Simulation summary

Compound	Space group	System	Method	Remark	Result
perovskite CaTiO3 with 2 Bi for Ca and 2 Sc for Ti in 8 formula units	-	one quasi-random cell, stress-free, space group P1, pseudocubic axes a ≤ b ≤ c	GGA-PBEsol	not checked against measurements	lattice constant a 3.866 Å; lattice constant b 3.870 Å; lattice constant c 3.874 Å; volume per formula unit 57.93 Å³
perfect crystal of fluorite NiSi2	-	uniaxial tension normal to (113) at 0 K, lateral lattice fixed, no shear, minimal cell (slip suppressed)	GGA-PBEsol	not checked against measurements	ideal tensile strength (the highest normal stress) 26.1 GPa
ordered GeSe0.25S0.75	P-1	point defect Pd_{i}, ordered alloy	HSE06 hybrid DFT	-	distance from the Pd atom to its nearest neighbour, S (charge +2) 2.36 Å; distance from the Pd atom to its nearest neighbour, S (charge +1) 2.34 Å; distance from the Pd atom to its nearest neighbour, S (charge 0) 2.29 Å
B3-type Zn0.67Mg0.33O:Al with cation-site occupancies of 12.5% Al and 6.25% compensating vacancies	-	stress-free, Zn23Mg16Al6O48 SQS supercell, one configuration	HSE06 on r2SCAN+rVV10 geometries	not checked against measurements	energy relative to the wurtzite phase 50.6 meV per formula unit
pristine α-Al2O3(1-102)	-	etch step *AlCl2 + HCl(g) → *AlCl2-Cl + H (on 1 Cl) (HCl splitting its H-Cl bond; once the site has reacted with 2 HCl), A_cell = 1.22 nm²	rev-vdW-DF2//r2SCAN+rVV10	not checked against measurements; a lower path may exist; other bonds change too; the product isn't quite the equation's	reverse barrier 0.35 eV
single Cl atom inserted into amorphous Ru37Ta37N26	-	in one cell, at the most stable site, with nearby atoms N 2.64, Ta 2.64, Ta 2.66, Ta 2.69, N 2.77, Ta 2.82, N 2.88, N 2.89, N 2.90, Ta 2.92, Ta 3.36 Å away, without zero-point energy	r2SCAN meta-GGA	not checked against measurements; a learned potential made the glass	solution energy at the most stable site (per atom, from Cl2 gas) -1.37 eV
amorphous In-Ga-Zn-O (In:Ga:Zn = 1:3:6)	-	Zn atom (neighbours O at 1.90, 1.91, 1.98 and 2.06 Å; nearest metal Ga at 2.87 Å; 2.47 Å from the defect) at an O vacancy (charge +2; the missing O was bonded to 1 In and 3 Zn; nearest metals Zn at 2.0 Å, Zn at 2.0 Å, In at 2.4 Å, Zn at 2.5 Å and Zn at 2.9 Å)	r2SCAN meta-GGA	such values missed their lab check; a learned potential made the glass	quadrupole coupling C_Q of ⁶⁷Zn 23.8 MHz; field-gradient asymmetry η 0.28
O vacancy with added 2 H near the interface of HfO2/SiO2 on Si(001)	-	in amorphous SiO2, 0.1 Å from interface 1, where the upper (001) face of Si meets SiO2	HSE06 hybrid DFT	one site in one model; not checked against measurements	binding energy (positive if bound) relative to 2 separate atoms of interstitial H 6.5 Å into the Si (Fermi level at the VBM of Si) 1.75 eV; binding energy (positive if bound) relative to 2 separate atoms of interstitial H 6.5 Å into the Si (Fermi level at mid-gap of Si) 2.88 eV; binding energy (positive if bound) relative to 2 separate atoms of interstitial H 6.5 Å into the Si (Fermi level at the CBM of Si) 2.65 eV
(100)-oriented silicon (2×1 surface, 1 NH2 + 1 H on each dimer, all NH2 on one side of the dimer row)	-	etch step (*Si)2(*SiH)Si(NH2) + HBr(g) → (*Si)2SiBr(NH2) + *SiH2 (HBr breaking the Si-Si dimer bond), A_cell = 1.18 nm²	transition-state theory on rev-vdW-DF2//r2SCAN+rVV10	r2SCAN+rVV10 missed its lab check on barriers; a higher saddle may lie on the way	log10 of the rate of crossing the barrier in s⁻¹ (from the gas at 1 Torr, per free site, 250 °C) 0.2; log10 of the rate of crossing the barrier in s⁻¹ (from the gas at 1 Torr, per free site, 600 °C) 1.4
adsorbed CH3CH2OH on Mo(110) with preadsorbed N(CH3)2 at 4.5 per nm²	-	slab cell with a surface area of 1.12 nm²	r2SCAN+rVV10//rev-vdW-DF2	the same calculation in rev-vdW-DF2 missed its lab check on clean surfaces; the layer rearranges into a higher form than its reference, and a lower one may exist; it binds differently on the clean surface	change in adsorption energy from the clean surface (positive if weaker) 0.71 eV
α-cristobalite SiO2(101) with 4.9 single silanols per nm²	-	band of the Si-O stretch of OH bonded to Si (the lower in wavenumber of 2 such; one mode per cell) at the reacting site after the step O-SiMe3* + ZrCp(NMe2)3 → O-Zr(C5H5)(NMe2)2* + SiMe3(NMe2) (earlier: SiMe3(NMe2) binds at O-H and loses NMe2 as HNMe2), 1.6 nm² cell	r2SCAN+rVV10	such values missed their lab check in r2SCAN+rVV10; the product may have lower forms	harmonic wavenumber 907 cm-1; harmonic wavenumber with D in place of H 906 cm-1
monoclinic hafnium oxide	-	(Cu_{i}–Sc_{Hf}) defect complex, q = 0	r2SCAN meta-GGA	such values missed their lab check	initial-state O 1s binding-energy shift from the perfect crystal (one atom 3.2 Å from the defect's centre) -0.13 eV; initial-state O 1s binding-energy shift from the perfect crystal (one atom 3.6 Å from the defect's centre) 0.04 eV; initial-state O 1s binding-energy shift from the perfect crystal (one atom 5.4 Å from the defect's centre) 0.14 eV; initial-state O 1s binding-energy shift from the perfect crystal (one atom 5.7 Å from the defect's centre) 0.10 eV
polar orthorhombic Hf0.5Zr0.5O2 whose cation sites are 3.12% Al and 3.12% Gd, with 1.56% of the O sites vacant to compensate	-	0 GPa, Hf15Zr15AlGdO63 quasirandom supercell, single configuration, single domain, 1-axis on the long axis, 3-axis on the polarization vector as defined from cubic fluorite	GGA-PBEsol	not checked against measurements	piezoelectric constant e33 -1.45 C/m²; piezoelectric constant e31 -1.57 C/m²; piezoelectric constant e32 -1.52 C/m²; piezoelectric constant e15 -0.19 C/m²; piezoelectric constant e24 0.81 C/m²
the gas-phase dissociative ionization e⁻ + VCl3(OtBu) → VCl2(OtBu) + Cl⁺ + 2 e⁻	-	-	r2SCAN-D4//ωB97X-D3(BJ)	not checked against measurements	thermochemical threshold energy at 0 K 16.57 eV
tetragonal perovskite barium titanate	-	point defect Y_{Ti}, atoms exchanged with reservoirs of the pure elements	HSE06 hybrid DFT	the perfect host is probably unstable at 0 K; a hybrid suits this metal reservoir poorly; not checked against measurements	formation energy with Fermi level at valence band top (charge +1) 1.59 eV
ordered Hf0.5Zr0.5O2	Pc	point defect Ge_{Hf}, spin magnetic moments of 0 and 1 μB in charge states 0 and -1, respectively	HSE06 hybrid DFT	one charge is never the lowest (negative U)	transition level above valence band (0/-1) 4.18 eV; transition level below conduction band (0/-1) 1.44 eV
Ta	Im-3m	Zn migration by the interstitial mechanism	RPBE on r2SCAN geometries	not checked against measurements	solution energy at the highest saddle (against bulk Zn) 4.07 eV
amorphous In-Ga-Zn oxide (In:Ga:Zn = 1:4:1)	-	Ga atom (bonded to 5 O; 3.50 Å from the defect) at an O vacancy holding one H (charge +1; as H on metal; the missing O was bonded to 1 In, 2 Ga and 1 Zn; nearest metals Ga at 1.8 Å, Zn at 2.1 Å, Ga at 2.3 Å, In at 2.4 Å and Ga at 3.5 Å)	HSE06 on r2SCAN geometries	such values missed their lab check; a learned potential made the glass	quadrupole coupling C_Q of ⁷¹Ga 24.5 MHz
tantalum disilicide	P6222	Rh solute, chemical-potential range limited by precipitation of the pure elements or by vacancies forming spontaneously, without other compounds as competing phases	PBEsol on r2SCAN geometries	the same calculation in r2SCAN missed its lab check; this route is in doubt	equilibrium activation energy of diffusion by Ta vacancies, from its most stable site (Ta-rich) 9.52 eV; equilibrium activation energy of diffusion by Ta vacancies, from its most stable site (Si-rich) 6.81 eV
amorphous In-Ga-Zn-O (In:Ga:Zn = 2:1:1)	-	Zn atom (bonded to 4 O; to 5 O without the defect; 2.14 Å from the defect) at an O vacancy (charge 0; the missing O was bonded to 3 In and 1 Zn; nearest metals In at 1.8 Å, Zn at 2.1 Å, In at 2.3 Å, In at 2.3 Å and Ga at 3.3 Å)	r2SCAN meta-GGA	such values missed their lab check; a learned potential made the glass	quadrupole coupling C_Q of ⁶⁷Zn 42.2 MHz; field-gradient asymmetry η 0.07
AlIr	Pm-3m	vacancy-mediated migration of yttrium, substituting for Al, as a complex with a vacant Al site	r2SCAN meta-GGA	not checked against measurements; the ideal crystal is unstable in this method; activation energies built on it missed their lab check	migration barrier (in all three dimensions) 2.30 eV; top of the highest hop in which the guest moves (above the lowest guest-vacancy pair) 2.30 eV
amorphous Si3N4 with NH2 and NH surface densities of 4.3 and 4.3 nm⁻²	-	etch step (*N)2(*NH)Si(NH2) + HF(g) + NH3(g) → (*N)2(*NH)SiF + NH3(g) + NH3(g) (HF replacing NH2, with NH3 as the proton's relay), initial coordination shell of the reacting Si: 4 N at 1.71, 1.71, 1.81 and 1.85 Å, scissile bond 1.71 Å, supercell area 1.16 nm²	RPBE//r2SCAN+rVV10	r2SCAN+rVV10 missed its lab check on barriers; its edge-sharing tetrahedra may be unusually reactive; one patch of a glass that a learned potential made; one site of one small amorphous model; the surface is metastable, as it has a lower form	transition-state energy (relative to the separated reactants) 0.33 eV; reverse barrier (from the adsorbed products) 1.50 eV
formation of CoH(CH2CHCH2)(CH3O)(CO)2 from Co(CH2CHCH2)(CO)2 and CH3OH by gas-phase oxidative addition	-	-	CCSD(T)//ωB97X-D3(BJ)	the same calculation in ωB97M-V missed its lab check on transition metals' reaction enthalpies; a large T1 diagnostic; a species has a lower, rearranged form; the path may end in a higher isomer of the product	reaction enthalpy at 298 K 50.7 kJ/mol
Ti(CH3)Cl3 on the Si-terminated TiSi2(111) slab (Strukturbericht C54, initial H adatom density 17.6 per nm²)	-	slab cell with a surface area of 1.36 nm²	rev-vdW-DF2	the layer has a lower arrangement that the search missed; the search may have missed a lower arrangement of the layer; may include a further rebuilding of the surface; a rough estimate, and no saddle; the path's top lies elsewhere	energy to press the molecule through the layer, relative to the gas 0.16 eV
AlN:B,Gd (4.17 and 4.17 cat%, respectively), layered hexagonal structure with the layers fixed flat	-	stress-free, Al44B2Gd2N48 SQS supercell, one configuration	r2SCAN+rVV10	-	effective coordination number of N 4.0; mean bond length of N 1.905 Å
4H polytype of SiC (P6₃mc) with magnesium substituted for 2.78% of its carbon atoms (1.3×10²¹ dopants per cm³)	-	periodic array of neutral dopants, site beside 4 Si (quasi-cubic), at the undoped r2SCAN lattice, second-lowest competing form, site symmetry 3m	r2SCAN meta-GGA	not checked against measurements	energy relative to the preferred form with site symmetry 1 0.61 eV; mean nearest-neighbor distance of Mg 2.343 Å; shortest nearest-neighbor distance of Mg 2.282 Å; longest nearest-neighbor distance of Mg 2.363 Å; displacement of Mg from the lattice site 0.75 Å; magnetic moment per dopant 0.76 μB
gaseous PFBr	-	name: bromofluorophosphorus	G0W0@ωB97X-D3(BJ)//ωB97X-D3(BJ)	not checked against measurements	binding energy of occupied level 7 (counted from the highest, with levels of like energy grouped) 15.9 eV; binding energy of occupied level 8 (counted from the highest, with levels of like energy grouped) 16.4 eV; binding energy of occupied level 9 (counted from the highest, with levels of like energy grouped) 16.4 eV; binding energy of occupied level 10 (counted from the highest, with levels of like energy grouped) 16.9 eV; binding energy of occupied level 11 (counted from the highest, with levels of like energy grouped) 17.0 eV; binding energy of occupied level 12 (counted from the highest, with levels of like energy grouped) 20.3 eV
thermal ALD of MoSi2 on Si-terminated tetragonal MoSi2(112) from MoH2Cp2, then SiH4	-	doses: 10 Pa for 2 s then 100 Pa for 10 s, with 5 s purges	a mean-field microkinetic model on optB88-vdW//rev-vdW-DF2 (worse than guessing on published processes)	this model missed its lab check; growth from the precursor alone may be false; the model has no sink for the precursor's carbon, so any that stays limits growth; saturation is unsure, as dense layers rebuild the surface; no growth of MoSi2; that may be false, as this functional puts deposition too far uphill	net Mo growth per cycle (200 °C) 0.00 atoms/nm²; net Si growth per cycle (200 °C) 0.00 atoms/nm²
(110) surface of tungsten, initially bare, with 14.2 fluorine atoms added per square nanometer	-	recoil ejection of F from the surface, outward normal impulse on an outermost fluorine atom bound to the surface via 2 tungsten neighbors, 0.85 nm² simulation cell at 0 K	PBEsol on r2SCAN geometries	the same calculation in r2SCAN missed its lab check on differences between elements' cohesive energies	frozen-atom removal energy (to take neutral F far away with every atom frozen) 5.59 eV
the aqueous cleavage of the Si-O bond of Si(C(CH3)3)(OH)2-OSiH3 (a cluster model of a low-k film or a silane's monolayer) by H3PO4	-	3 further explicit waters, etchant at 1 mol/L, associative path	ωB97M-V/C-PCM//B3LYP-D4	this method missed its lab check	Gibbs energy of the product complex relative to the separated reactants (25 °C) 23.5 kJ/mol
Cl substituting for Si at the coincidence interface of Pnma NiSi(010) with Ta-terminated WC-type TaN(0001)	-	one solute atom per 1.42 nm², matched at 5:19 surface cells, rotated by 7.4°, TaN strained by 3.5% and -3%	r2SCAN meta-GGA	not checked against measurements; an idealized interface, with no sites tried inside the TaN	segregation energy from a substitutional site in bulk NiSi (negative if bound) (most stable site) -1.39 eV
gaseous Ir(iPr-amd)(C2H4)⁺	-	doublet, cation of: (N,N'-diisopropylacetamidinato)(ethylene)iridium	ωB97X-D3(BJ)	-	zero-point energy 8.203 eV